Simulation summary

Formula  Symmetry  Theory  Smallest platinum–platinum separation d_min [Å]  Nearest-neighbour Gd–Pt distance [Å]  Nearest-neighbour Li–Pt distance [Å]
cubic Pt4GdLi  F-43m  r2SCAN  2.65  3.12  3.12